DFT results

* awaruite (Ni3Fe): DFT (r2SCAN) net magnetization 1.3 μB/atom [lab value: saturation moment per atom 1.22 μB (single crystal, 300 K, atomically ordered, volume magnetization)]
* BaSr2FeO5 (Immm, #71), spins alternating (001) planes: DFT-PBEsol (remark: doubtful) net magnetization 0.0 μB/atom
* MnS5F (C2, #5): rev-vdW-DF2 net magnetization 0.5 μB/atom
* Fe4ZnGa3 (R-3m, #166), -1.6% uniaxial strain along [1-100]: HISS net magnetization 1.3 μB/atom
* CoPt2Pd5 (I4/mmm, #139), spins alternating (101) planes: DFT (r2SCAN) net magnetization 0.0 μB/atom
* C14 ZrMn2 (P63/mmc), spins ferromagnetic: DFT (r2SCAN) net magnetization 1.3 μB/atom
* MoAu3 (Pmmn, #59): WC net magnetization 0.2 μB/atom
* Rb2MnF6 (rubidium hexafluoromanganate(IV)) (P63mc, #186), spins alternating (0001) planes: LDA+U net magnetization 0.0 μB/atom